Task: estimate the PBE result for the Si–CH$_{2}$–Si(O)(O) dimer capped with NC– (left) and –F (right) at a strain of −0.2%.
Answer: destabilization energy from strain and crowding 1.14 eV per dimer and ionization energy 6.39 eV